1T-vanadium disulfide, point defect Mo_V, 1 in every 9 substituted
functional: rVV10
DOS near EF (about ±0.4 eV): 0.572 states/eV per atom
spin polarization near EF: 12.83 %
net spin magnetization integrated over the cell: 2.627 μB
maximum site-projected spin moment: 0.362 μB

Zr5Ru [P4/mmm, #123]
functional: optB86b-vdW
DOS near EF (about ±0.4 eV): 1.156 states/eV per atom

Hf4AlC2Se [P-6m2], Te substituting for Se, 1 in 4
functional: AM05
DOS near EF (about ±0.4 eV): 0.251 states/eV per atom

HfTi2N3 [P4/nmm, #129], neutral point defect Ti_Hf, 48 atoms per supercell
functional: DFT (PBEsol)
DOS near EF (about ±0.4 eV): 0.396 states/eV per atom

Mo2GaC MAX phase, point defect Sb_Mo, 1 in every 16 substituted
functional: HSE06 hybrid DFT
DOS near EF (about ±0.4 eV): 0.454 states/eV per atom

V3Mn [Pm-3n, #223], neutral point defect Va_Mn, 32 atoms per supercell
functional: r2SCAN meta-GGA
DOS near EF (about ±0.4 eV): 1.022 states/eV per atom

Ca2Cu3ZnGe4 [P-4m2, #115]
functional: HSE06 hybrid DFT
DOS near EF (about ±0.4 eV): 0.270 states/eV per atom

GdCu2O4 [I41/a, #88], neutral point defect v_Gd, 28 atoms per supercell
functional: r2SCAN meta-GGA
DOS near EF (about ±0.4 eV): 0.272 states/eV per atom
spin polarization near EF: 29.86 %
net spin magnetization integrated over the cell: 21.95 μB
maximum site-projected spin moment: 6.945 μB

ZnCuW2S8 [C2]
functional: DFT-LDA
DOS near EF (about ±0.4 eV): 0.360 states/eV per atom

SrPdSn3 [I4mm, #107]
functional: HSE06 hybrid DFT
DOS near EF (about ±0.4 eV): 0.279 states/eV per atom

Sr7In3O2 [P2/m], Fe substituting for In (next to 2 In and 10 Sr), 1 in 6
functional: DFT-LDA
DOS near EF (about ±0.4 eV): 0.644 states/eV per atom
spin polarization near EF: -23.90 %
net spin magnetization integrated over the cell: 3.18 μB
maximum site-projected spin moment: 2.820 μB

GeSi2C2Sn [P63mc, #186]
functional: HSE06 hybrid DFT
DOS near EF (about ±0.4 eV): 0.092 states/eV per atom

ZrMoAl6 [P4/mmm, #123]
functional: DFT (PBEsol)
DOS near EF (about ±0.4 eV): 0.406 states/eV per atom

TaW3S4Se4 [Cm, #8], point defect Cl_Se (site 4 of 4), 1 in every 8 substituted
functional: HISS
DOS near EF (about ±0.4 eV): 0.131 states/eV per atom

C15 ScIr2 [Fd-3m, #227], neutral point defect v_Ir, 24 atoms per supercell
functional: DFT-LDA
DOS near EF (about ±0.4 eV): 0.817 states/eV per atom

Hf3Ge2 [P4/mbm, #127], point defect Li_Hf (4-fold site), 1 in every 18 substituted
functional: HSE06 hybrid DFT
DOS near EF (about ±0.4 eV): 0.410 states/eV per atom